At the r2SCAN+rVV10 with HSE06 band edges level, a N atom occupying a Se lattice site (NSe) in monoclinic In₂Ag₂SeS₃ (C2, no. 5) shows an ε(0/−1) − E_v of 0.62 eV and an E_c − ε(0/−1) of 0.73 eV.
At the r²SCAN level, the (20-1) surface of Sr2Al (C2/m) (ending in Sr over Sr) shows an outward displacement of the outermost Sr atoms relative to the slab centre of -0.30 Å.
At the HSE06 level, an O vacancy defect (VO) in orthorhombic RbOH·H₂O (Cmc2₁, no. 36) (site at 0 0.47 0.1, multiplicity 4, Wyckoff letter a) (remark: further charges may be stable) shows an ε(+2/0) − E_v of 3.18 eV and an E_c − ε(+2/0) of 2.96 eV.
At the HSE06 level, a complex of a Ca atom occupying a Zr lattice site and a Ga atom occupying a Zr lattice site (CaZr–GaZr) in monoclinic ZrO₂ (remark: the host may rearrange around Ca_Zr–Ga_Zr(+1); a lower state of Ca_Zr–Ga_Zr(+1) may be missing; the host may rearrange around Ca_Zr(0); the host may rearrange around Ga_Zr(+1)) shows a binding energy (> 0 is attractive) for (Ca_{Zr}-Ga_{Zr})⁺¹ formed from Ca_{Zr}⁰ + Ga_{Zr}⁺¹ of 1.20 eV.